DFT results

Pb2Ti3O8 in C2/m, interstitial O by HSE06 -> transition level ε(0/2−) measured from the VBM 1.02 eV, transition level ε(0/2−) measured down from the CBM 1.80 eV
CdSbP in C2, Hᵢ center by DD-RSH-CAM -> transition level ε(1+/0) measured from the VBM 0.65 eV, transition level ε(1+/0) measured down from the CBM 0.00 eV
hafnon (HfSiO₄), nearest-neighbor N_O–N_O pair by r²SCAN -> transition level ε(2+/1+) measured from the VBM 1.22 eV, transition level ε(1+/0) measured from the VBM 1.71 eV, transition level ε(0/2−) measured from the VBM 2.52 eV
calcium zinc oxide CaZn₃O₄ in Cm, Al_Zn center, Wyckoff position 2a (0.5, 0, 0.49) by DD-RSH-CAM -> transition level ε(1+/0) measured from the VBM 4.47 eV, transition level ε(1+/0) measured down from the CBM 0.04 eV